First-principles data

Formula  Case  Theory  Remark  Result
H/Ge(100)-(2×1) at 1 ML coverage (one H on each dimerized Ge)  band of the Ge-H stretch of GeH bonded to three Ge (one mode per cell) at the reacting site before the step Ge-H* + HfCl4 → Ge-Cl* + HfHCl3, slab model with a cell area of 1.3 nm²  DFT-PBEsol  not checked against measurements  infrared intensity per cell for polarization perpendicular to the surface 22 km/mol
hydroxylated α-Al2O3(0001), with 15.3 bridging OH per nm²  band of the bend of OH bonded to two Al (the 2nd highest in wavenumber of 3 such; 2 modes per cell) at the reacting site before the step O-H* + HfI4 → O-HfI3* + HI, 1.4 nm² cell  DFT-PBEsol  not checked against measurements; less sure, as it couples to atoms that were held; rough, from few k-points  in-plane IR intensity per cell (x + y) 320 km/mol
β-Si3N4(0001) with surface densities of 6.0 nm⁻² for NH2 and 6.0 nm⁻² for NH  band of the N-H stretch of hydrogen-bonded NH bonded to two Si (one mode per cell) at the reacting site after the step N-H* + SiMe3Cl → N-SiMe3* + HCl, slab model with a cell area of 1.5 nm²  rev-vdW-DF2  not checked against measurements; the product may have lower forms  infrared intensity per cell for polarization perpendicular to the surface 63 km/mol
p(2×2) asymmetric-dimer phase of bare Si(100)  band of the C-H stretch of CH2 bonded to C and N (mixed with the symmetric C-H stretch of CH3 bonded to N; the lower in wavenumber of 2 such; 2 modes per cell) at the reacting site after the step Hf(NEtMe)4 → Hf(NEtMe)3* + NEtMe*, slab model with a cell area of 1.2 nm²  DFT-PBEsol  not checked against measurements; the product may have lower forms  infrared intensity per cell for polarization perpendicular to the surface 16 km/mol
clean Cu(111) surface  band of the antisymmetric Hf-Cl stretch of Cl bonded to Hf (2 modes per cell) at the reacting site after the step HfCl4 → HfCl3* + Cl*, slab model with a cell area of 0.9 nm²  DFT-PBEsol  not checked against measurements; the product may have lower forms  infrared intensity per cell for polarization perpendicular to the surface 0.2 km/mol
amorphous SiO2 with 4.1 OH per nm²  band of the symmetric Si-Cl stretch of Cl bonded to Si (mixed with the skeletal bend at Si bonded to C, two Cl and O; one mode per cell) at the reacting site after the step O-H* + Si(nPr)Cl3 → O-Si(nPr)Cl2* + HCl, 1.5 nm² cell  DFT-PBEsol  not checked against measurements; one small patch, and a learned potential made the glass; the product may have lower forms; less sure, as it couples to atoms that were held; rough, from few k-points  in-plane IR intensity per cell (x + y) 160 km/mol
hydroxylated monoclinic ZrO2(-111), with 4.5 bridging OH per nm²  band of the bend of OH bonded to two Zr (one mode per cell) at the reacting site before the step O-H* + SiMe3(NMe2) → O-SiMe3* + HNMe2, 1.3 nm² cell  DFT-PBEsol  not checked against measurements  infrared intensity per cell for polarization perpendicular to the surface 5.8 km/mol
TiN(111), with a full layer of O in the places of the next N  band of the antisymmetric Ti-O stretch of O bonded to three Ti (22 modes per cell), 0.9 nm² cell  DFT-PBEsol  not checked against measurements; an idealized termination; less sure, as it couples to atoms that were held  infrared intensity per cell for polarization perpendicular to the surface 0.0 km/mol
hydroxylated monoclinic HfO2(-111) slab carrying 2.3 bridging and 2.3 terminal OH groups per square nanometer  band of the skeletal bend at Mo bonded to five C and O (mixed with the skeletal bend at C bonded to Mo and O; skeletal bend at O bonded to C and Hf; the 2nd highest in wavenumber of 3 such; 2 modes per cell) at the reacting site after the step Mo(CO)6 → Mo(CO)5* + CO, slab model with a cell area of 1.3 nm²  DFT-PBEsol  not checked against measurements; the product may have lower forms  infrared intensity per cell for polarization perpendicular to the surface 15 km/mol
clean AlN(10-10)  band of the twist of NH2 bonded to Al and N (mixed with the rock of NH2 bonded to Al and N; one mode per cell) at the reacting site after the step N2H4(g) → N2H3* + H* (at two bonded surface atoms (bare Al and bare N)), 1.2 nm² cell  r²SCAN+rVV10  not checked against measurements; the product may have lower forms  infrared intensity per cell for polarization perpendicular to the surface 0.0 km/mol
clean Ru(0001) surface  band of the antisymmetric C-H stretch of CH3 bonded to O (2 modes per cell) at the reacting site before the step OMe* + H* → MeOH (earlier: MeOH dissociates at a bond to H), slab model with a cell area of 1.0 nm²  rev-vdW-DF2  not checked against measurements  infrared intensity per cell for polarization perpendicular to the surface 0.1 km/mol
amorphous Si2N2O with 1.7 NH2, 3.4 OH and 3.4 NH per nm²  band of the O-H stretch of hydrogen-bonded OH bonded to Si (mixed with the N-H stretch of hydrogen-bonded NH bonded to two Si; the lower in wavenumber of 2 such; one mode per cell), 1.2 nm² cell  DFT-PBEsol  not checked against measurements; one small patch, and a learned potential made the glass  infrared intensity per cell for polarization perpendicular to the surface 33 km/mol